DFT results

[DFT-r2SCAN] orthorhombic CdO6Pa2 (space group Immm): electron effective mass = 2.90 m_0
[DFT-r2SCAN] orthorhombic Br2HgK2N2O12 (space group Pnnm): electron effective mass = 1.30 m_0
[r²SCAN+rVV10] cubic Cs2I6Th (space group Fm-3m): electron effective mass = 3.60 m_0
[DFT-r2SCAN] trigonal MgO9Sb2Sr3 (space group P-3m1): electron effective mass = 0.31 m_0